HfNF(0 0 1) surface [Pmmn, no. 59] | r²SCAN | ionization potential (IP): 5.5 eV